{"compound": "Rh3YC", "space_group": "Pm-3m, no. 221", "system": "-1.5% strain applied along the [111] axis", "method": "PBE", "volume [Å³ per atom]": 14.5}